Computed values

HgSnAs2 in I-42d
functional: r2SCAN+rVV10
opaque-surface solar absorptance α<sub>sol</sub>: 58 %
fraction of daylight transmitted by a 10-nm-thick film: 38 %
energy width ΔE of the hyperbolic window: 0.00 eV
mean imaginary dielectric constant ε₂ due to interband transitions at wavelengths of 800 to 2500 nm: 10

Ir<sub>3</sub>GdRa<sub>4</sub>O<sub>12</sub> in No. 166
functional: r2SCAN
O 2p electron count per atom (filled states): 5.0
occupied O 2p band centre relative to E<sub>F</sub>: -3.80 eV

YRh4In3 in R-3m
functional: r2SCAN
absorption cross section per particle volume (C<sub>abs</sub>/V) for a small sphere immersed in water, 400 to 700 nm: 16 μm²/μm³
absorption cross section per particle volume (C<sub>abs</sub>/V) for a small sphere immersed in water, 700 to 1350 nm: 5.6 μm²/μm³

TlLiNa<sub>2</sub>Cl<sub>4</sub> in No. 63
functional: r2SCAN+rVV10
hole effective mass along [100]: 2.9 m_e
effective mass of holes in the c direction: 4.6 m_e
m<sub>h</sub>* along b: 4.7 m_e

PbRb<sub>2</sub>I<sub>2</sub>Br<sub>2</sub> in No. 139
functional: r2SCAN+rVV10 shifted to the HSE06 gap
refractive index for 589 nm light polarised normal to the c axis: 2.11
RI at 589 nm (along c): 2.09

PdRhTi<sub>2</sub> in No. 123
functional: r2SCAN
formation energy: -0.7 eV atom⁻¹

FrNaHgSe2 in Cmme
functional: r2SCAN+rVV10
volume: 33 A^3/atom

Sn<sub>3</sub>InPd<sub>4</sub>La<sub>2</sub> in No. 115
functional: r2SCAN
La 5d partial density of states at the Fermi level per eV per La atom: 0.92
La 4f partial density of states at the Fermi level per eV per La atom: 0.094
Pd 4d partial density of states at the Fermi level per eV per Pd atom: 0.27
In 5s partial density of states at the Fermi level per eV per In atom: 0.042
In 5p partial density of states at the Fermi level per eV per In atom: 0.51
Sn 5s partial density of states at the Fermi level per eV per Sn atom: 0.035

In<sub>5</sub>Mg<sub>4</sub>Ca in No. 123
functional: r2SCAN
remark: elastically unstable
ρ<sub>calc</sub>: 4.94 g/cm³

Ge<sub>2</sub>As<sub>2</sub>O<sub>7</sub> in No. 2
functional: r2SCAN
computed direct band gap: 4.29 eV

AlZn<sub>3</sub>Hf<sub>4</sub> in No. 25
functional: r2SCAN
reflectivity (450 nm): 39 %
reflectivity (550 nm): 43 %
reflectivity (633 nm): 47 %
reflectivity (650 nm): 48 %

AuRhTa<sub>2</sub> in No. 139
functional: r2SCAN
plasma frequency ω<sub>p</sub>: 5.94 eV
root-mean-square Fermi velocity: 6.16 ×10⁵ m/s
interconnect figure of merit ρλ: 9.14 ×10⁻¹⁶ Ω m²
minimum unscreened plasma frequency: 5.92 eV
Drude plasma energy (maximum over directions): 5.98 eV
resistivity–mean free path product along the best axis: 9.11 ×10⁻¹⁶ Ω m²